Calculated properties

With r2SCAN molecular dynamics, we obtain for one impact of a neutral 6.8 eV Xe atom on pristine platinum (111) surface (incident at 30° from the normal, on a line that passes 0.53 Å from Pt at the top and 0.58 Å from Pt 2.3 Å below the top, slab at 0 K, depths below the host's highest atom, negative above it) (remark: one trajectory, not a mean) a depth of the projectile (at 1.3 fs) of -4.36 Å, a depth of the projectile (at 24 fs) of -3.74 Å, a depth of the projectile (at 44.4 fs) of -3.17 Å, a depth of the projectile (at 65 fs) of -2.61 Å, a depth of the projectile (at 86.6 fs) of -2.06 Å and a depth of the projectile (at 107.6 fs) of -1.73 Å.